First-principles data

Calculations on ordered Zn<sub>0.75</sub>Hg<sub>0.25</sub>S<sub>0.75</sub>Te<sub>0.125</sub>Se<sub>0.125</sub> (space group Imm2) (+1.6% biaxial strain in the (001) plane) with HSE06 yield a calculated band gap of 1.65 eV. Calculations on YAl3O6 (space group R-3) with MACE-MPA-0 (machine-learned potential) yield a bulk modulus of 174 GPa. Calculations on Pd<sub>2</sub>Al (space group P6<sub>3</sub>/mmc) with EAM (force field) yield a volume of 15.7 Å³ per atom. With PBEsol, we obtain for SrPdAs2O6 (space group R3m) a transverse speed of sound in a polycrystal of 2.292 km/s and an elastic Debye temperature of 301.4 K.